| compound | symmetry | case | method | remark | result |
|---|---|---|---|---|---|
| 4H-SiC | - | pair made of Al at the Si position and a vacancy on the C sublattice, 4H polytype, charge 0, spin 1/2, on the hexagonal site of C and the quasi-cubic site of Si, about Cs symmetry, nucleus: Si with 4 C at 1.88 to 1.89 Å, 3.04 Å from the atom with the most spin, mean of 2 alike | DD-PBE0 on HSE06 geometries | - | ∫(ρ↑ − ρ↓) dV over the atom's Voronoi cell 0.016 electrons |
| anatase (TiO$_{2}$) | - | Cu at the Ti position, charge -2, spin 1/2, about C2v symmetry, nucleus: Ti with 6 O at 1.83 to 2.02 Å, 2.99 Å from the atom with the most spin, mean of 4 alike | DFT-HSE06 | - | ∫(ρ↑ − ρ↓) dV over the atom's Voronoi cell -0.001 electrons; integrated d spin density inside the atomic PAW sphere -0.001 electrons |
| alpha-GaN | - | pair made of F at the N position and a vacancy on the Ga sublattice, charge 0, spin 1/2, about C1 symmetry, nucleus: F with 3 Ga at 2.06 to 2.11 Å, part of the defect, 3.62 Å from the atom with the most spin | PBEsol on HSE06 geometries | - | ∫(ρ↑ − ρ↓) dV over the atom's Voronoi cell 0.000 electrons |
| sinoite (Si$_{2}$N$_{2}$O) | - | Sb at the Si position, charge 0, spin 1/2, about C1 symmetry, nucleus: Si with 1 O at 1.60 Å and 3 N at 1.69 to 1.75 Å, 3.07 Å from the atom with the most spin | DFT-HSE06 | - | ∫(ρ↑ − ρ↓) dV over the atom's Voronoi cell 0.009 electrons; s-orbital spin population in the atom's PAW sphere -0.001 electrons; N$_{p}$↑ − N$_{p}$↓ in the atom's PAW sphere 0.002 electrons; integrated d spin density inside the atomic PAW sphere 0.004 electrons |
| β-Si3N4 | P63/m | O on N's site, charge -2, spin 1/2, on the N site with 3 Si at a mean 1.74 Å, about C1 symmetry, nucleus: Si with 4 N at 1.73 to 1.74 Å, 3.1 Å from the atom with the most spin | DD-PBE0 on HSE06 geometries | this charge is never the stable one | ∫(ρ↑ − ρ↓) dV over the atom's Voronoi cell 0.016 electrons |
| hafnon (HfSiO$_{4}$) | - | oxygen–silicon divacancy, charge -1, spin 1/2, about C1 symmetry, nucleus: Hf with 8 O at 2.05 to 2.27 Å, 2.05 Å from the atom with the most spin | DD-PBE0 on HSE06 geometries | this charge is never the stable one | ∫(ρ↑ − ρ↓) dV over the atom's Voronoi cell -0.004 electrons |
| zinc blende GaP | F$\bar{4}$3m, No. 216 | interstitial H, charge 0, spin 1/2, about C3v symmetry, nucleus: P with 4 Ga at 2.35 to 2.36 Å, 4.52 Å from the atom with the most spin, mean of 6 alike | DD-PBE0 on HSE06 geometries | this charge is never the stable one | ∫(ρ↑ − ρ↓) dV over the atom's Voronoi cell 0.007 electrons |
| zinc blende GaAs | - | vacancy on the Ga sublattice, charge -2, spin 1/2, about C3v symmetry, nucleus: Ga with 4 As at 2.45 to 2.46 Å, 4.73 Å from the atom with the most spin, mean of 3 alike | DD-PBE0 on HSE06 geometries | sensitive to the k-mesh | ∫(ρ↑ − ρ↓) dV over the atom's Voronoi cell -0.001 electrons |
| wurtzite AlN | P63mc | N on Al's site, charge +1, spin 1/2, about Cs symmetry, nucleus: Al with 4 N at 1.86 to 2.11 Å, 3.12 Å from the atom with the most spin | DD-PBE0 on HSE06 geometries | - | ∫(ρ↑ − ρ↓) dV over the atom's Voronoi cell 0.017 electrons |
| α-quartz SiO$_{2}$ | P3$_{2}$21, No. 154 | pair made of C at the O position and interstitial H, charge 0, spin 1/2, about C1 symmetry, nucleus: Si with 3 O at 1.61 to 1.62 Å and 1 C at 1.80 Å, 1.8 Å from the atom with the most spin, mean of 2 alike | DFT-HSE06 | - | ∫(ρ↑ − ρ↓) dV over the atom's Voronoi cell 0.020 electrons; s-orbital spin population in the atom's PAW sphere -0.005 electrons; N$_{p}$↑ − N$_{p}$↓ in the atom's PAW sphere -0.004 electrons; integrated d spin density inside the atomic PAW sphere 0.009 electrons |
| monoclinic HfO2 | P21/c | interstitial H next to interstitial H, charge +1, spin 1/2, about C1 symmetry, nucleus: Hf with 7 O at 2.03 to 2.28 Å, 3.55 Å from the atom with the most spin | r2SCAN on HSE06 geometries | this charge is never the stable one | ∫(ρ↑ − ρ↓) dV over the atom's Voronoi cell 0.015 electrons |
| α-Al$_{2}$O$_{3}$ | R$\bar{3}$c, No. 167 | pair made of N at the O position and a vacancy on the O sublattice, charge +2, spin 1/2, about C1 symmetry, nucleus: Al with 4 O at 1.75 to 1.96 Å and 1 N at 1.86 Å, 1.86 Å from the atom with the most spin | PBEsol on HSE06 geometries | - | ∫(ρ↑ − ρ↓) dV over the atom's Voronoi cell -0.004 electrons |
| diamond cubic Si | - | interstitial B, charge 0, spin 1/2, about Cs symmetry, nucleus: Si with 4 Si at 2.35 to 2.36 Å, 5.61 Å from the atom with the most spin, mean of 2 alike | DD-PBE0 on HSE06 geometries | this charge is never the stable one | ∫(ρ↑ − ρ↓) dV over the atom's Voronoi cell 0.021 electrons |
| rutile SnO$_{2}$ | P4$_{2}$/mnm, No. 136 | Si at the Sn position, charge +1, spin 1/2, about C2v symmetry, nucleus: Sn with 6 O at 2.06 to 2.11 Å, 4.85 Å from the atom with the most spin | DD-PBE0 on HSE06 geometries | - | ∫(ρ↑ − ρ↓) dV over the atom's Voronoi cell 0.000 electrons |
| zinc-blende SiGe | F-43m | P on Ge's site next to a vacancy of Si, an ordered alloy, charge 0, spin 1/2, about Cs symmetry, nucleus: Si with 4 Ge at 2.40 Å, 6.08 Å from the atom with the most spin | PBEsol on HSE06 geometries | - | ∫(ρ↑ − ρ↓) dV over the atom's Voronoi cell 0.016 electrons |
| bixbyite In$_{2}$O$_{3}$ | Ia$\bar{3}$, No. 206 | Cr at the In position, charge 0, spin 3/2, on the In site with 6 O at a mean 2.18 Å, about S6 symmetry, nucleus: In with 6 O at 2.13 to 2.24 Å, 3.81 Å from the atom with the most spin, mean of 6 alike | DFT-HSE06 | - | ∫(ρ↑ − ρ↓) dV over the atom's Voronoi cell 0.001 electrons; s-orbital spin population in the atom's PAW sphere 0.001 electrons; N$_{p}$↑ − N$_{p}$↓ in the atom's PAW sphere 0.001 electrons |
| monoclinic Ga$_{2}$O$_{3}$ | - | Cr at the Ga position, charge 0, spin 3/2, on the Ga site with 6 O at a mean 2.00 Å, about Cs symmetry, nucleus: Cr with 6 O at 1.96 to 2.04 Å, part of the defect and with the most spin | r2SCAN on HSE06 geometries | - | ∫(ρ↑ − ρ↓) dV over the atom's Voronoi cell 2.815 electrons |
| Ga1 In1 O4 Zn1 | P2/m, No. 10 | pair made of F at the O position and interstitial F, Ga and Zn ordered in rows, charge +1, spin 1/2, on the O site with 2 Ga and 2 Zn at a mean 1.99 Å, about C1 symmetry, nucleus: Ga with 5 O at 1.89 to 2.09 Å, 3.5 Å from the atom with the most spin | DD-PBE0 on HSE06 geometries | - | ∫(ρ↑ − ρ↓) dV over the atom's Voronoi cell -0.002 electrons |
| HfZrO4 | Pc | Ge on Hf's site, polar orthorhombic phase, Hf and Zr in alternate (001) planes, charge -1, spin 1/2, about C1 symmetry, nucleus: Hf with 7 O at 2.07 to 2.26 Å, 3.49 Å from the atom with the most spin | r2SCAN on HSE06 geometries | this charge is never the stable one | ∫(ρ↑ − ρ↓) dV over the atom's Voronoi cell 0.007 electrons |